r²SCAN gives Te at the fcc Ag Σ5 (310)[001] symmetric tilt GB (substituting for Ag 1.8 Å from the boundary plane, one solute atom per 1.07 nm²) (remark: this method missed its lab check) an impurity segregation energy with respect to the substitutional position in bulk Ag (negative = attractive) of -0.29 eV.